| crystal | case | method | remark | result |
|---|---|---|---|---|
| O-substituted N dangling bond with two Si back-bonds near the Si3N4/polar GaN interfaces | 2.5 Å into the amorphous Si3N4 from interface 2, the N face, (000-1), of GaN against Si3N4 | HSE06 | one site in one model; its depth differs with its charge; not checked against measurements | passivation reaction energy (exothermic negative), exchanging atoms with O2 and N2 gas molecules, Fermi level at mid-gap of GaN -3.96 eV |
| an N dangling bond (backed by two Si) with O in place of the N near the interface of Si2N2O on Si(001) | 3.2 Å into the amorphous Si2N2O from interface 2 | r2SCAN | one site in one model; not checked against measurements | ΔE of passivation with O2 and N2 molecular references at EF = E_midgap(Si), negative = exothermic -4.41 eV |
| O_N at an interfacial N dangling bond with three Ga back-bonds in SiO2 on the polar faces of Al0.25Ga0.75N | 1.1 Å into the Al0.25Ga0.75N from interface 2, the N face, (000-1), of Al0.25Ga0.75N against SiO2 | HISS | one site in one model; not checked against measurements | passivation reaction energy (exothermic negative), exchanging atoms with O2 and N2 gas molecules, Fermi level at mid-gap of Al0.25Ga0.75N -4.43 eV |